Simulation summary

Compound, System, Functional, Remark, Reaction barrier measured from the adsorbed reactant [eV], Reverse reaction barrier with respect to separately adsorbed products [eV], "Transition-state destabilisation relative to the clean surface, both energies referenced to the gas (positive = less stable) [eV]"
HCN* → CH* + N* step on an Ru(0001) surface pre-dosed with 9.8 CH per nm², surface cell area 1.02 nm², r2SCAN+rVV10//rev-vdW-DF2, the same calculation in rev-vdW-DF2 missed its lab check on clean surfaces' barriers, 0.84, 1.52, 0.89